Computed values

Calculations on BiCs2IO6 (Fm-3m, no. 225) with HSE06 hybrid DFT yield a theoretical least direct gap of 2.65 eV.

Calculations on LiMgAuC4 (C2) with r2SCAN meta-GGA yield a theoretical least direct gap of 3.38 eV.

With r2SCAN meta-GGA, we obtain for Ca2YH7 (Imm2) a theoretical least direct gap of 2.04 eV.

With HSE06 hybrid DFT, we obtain for Ni3K2O4 (R-3m, no. 166) a theoretical least direct gap of 3.75 eV.

With DFT (PBEsol), we obtain for PdK2Te2 (Immm, no. 71) a theoretical least direct gap of 1.11 eV.

Calculations on YO2H2Cl (P2_1/m, no. 11) with HSE06 hybrid DFT yield a theoretical least direct gap of 6.20 eV.

With HSE06 hybrid DFT, we obtain for KCdAs (P4/nmm) a theoretical least direct gap of 0.83 eV.

Calculations on Na2MgC2O6 (R-3, no. 148) with PBE0 yield a theoretical least direct gap of 7.49 eV, a density of 2.73 g/cm³ and an energy above competing phases of -10 meV/atom. In the lab, it shows a density of 2.729 g/cm³ (288 K).

Calculations on BaIr2Se4 (P2/m) with HSE06 hybrid DFT yield a theoretical least direct gap of 1.83 eV.

Calculations on CaLiN (P4_2/mmc, no. 131) with r2SCAN meta-GGA yield a theoretical least direct gap of 2.02 eV.

Calculations on ThCs2I3Cl3 (P31m, no. 157) with HSE06 hybrid DFT yield a theoretical least direct gap of 4.88 eV.

With r2SCAN meta-GGA, we obtain for cesium tetraiodocadmate (I-42m, no. 121) a theoretical least direct gap of 3.56 eV.

Calculations on Li3Sc3Te2O12 (R3) with HSE06 hybrid DFT yield a theoretical least direct gap of 4.99 eV.

Calculations on Fe2Mo2O5F3 (Amm2) with r2SCAN+U yield a theoretical least direct gap of 0.81 eV.

Calculations on K2CoH7 (P3m1) (no spin) with r2SCAN meta-GGA yield a theoretical least direct gap of 3.27 eV.

Calculations on N2H8B4O7 (Fdd2, no. 43) with HSE06 hybrid DFT yield a theoretical least direct gap of 6.30 eV.

Calculations on CdBaOTe (P6_3mc, no. 186) with HSEsol yield a theoretical least direct gap of 2.50 eV, a theoretical band gap with spin-orbit coupling of 2.21 eV, a density of 5.98 g/cm³ and an energy above competing phases of -50 meV/atom.

Calculations on WLaBaCsO6 (R3, no. 146) with HSE06 hybrid DFT yield a theoretical least direct gap of 4.00 eV.

With HSE06 hybrid DFT, we obtain for OsSnS (P2_1/c, no. 14) a theoretical least direct gap of 0.78 eV.

With HSE06 hybrid DFT, we obtain for Bi2Ge2Te3Se2 (P-3m1, no. 164) a theoretical least direct gap of 1.10 eV.

With DFT (PBE), we obtain for hexagonal lanthanum bromide a theoretical least direct gap of 3.02 eV. In experiments on LaBr3 (P63/m), the band gap is 5.3 eV.

With DFT (PBE), we obtain for MoLa2O5 (I4/m, no. 87) a theoretical least direct gap of 0.44 eV.

Calculations on Ba2ZnTeO6 (R-3m) with HSE06 hybrid DFT yield a theoretical least direct gap of 4.06 eV, a density of 6.64 g/cm³ and an energy above competing phases of -30 meV/atom.

With HSE06 hybrid DFT, we obtain for FeCuSeI (P3m1, no. 156) a theoretical least direct gap of 2.31 eV.